First-principles data

Task: estimate the DFT (r2SCAN) result for Cl solute at the CSL-matched Cu(111)‖W(110) interface (most stable site, one solute atom per 1.11 nm², matched at 10:8 surface cells, rotated by 5.3°, W strained by -0.3% and -2.3%) (remark: an idealized interface, with no sites tried inside the W).
Answer: solute-to-nearest-Cu distance for the Cl solute 2.42 Å, solute-to-nearest-W distance for the Cl solute 2.47 Å, QTAIM charge of the Cl solute -0.68 e and Voronoi volume of the Cl solute 13.2 Å3